{"formula": "bare CoSi2(111), ending in a Si-Co-Si trilayer", "case": "ordered monolayer of the phosphonic acid C8H19O3P (R-PO(OH)2 → RPO3H* + ½ H2, R = octyl)", "xc": "optB88-vdW on rev-vdW-DF2 geometries", "remark": "this kind of calculation missed its lab check; at one density or more, a packing that reacted further is lower, so the layer may not last; at one density or more, a proton has passed between the heads, so the equation gives their average form; at one density or more, includes a rearrangement of the surface", "molecular surface concentration (3.28 or 4.1, whichever has the lower energy per molecule) [molecules/nm²]": 4.10}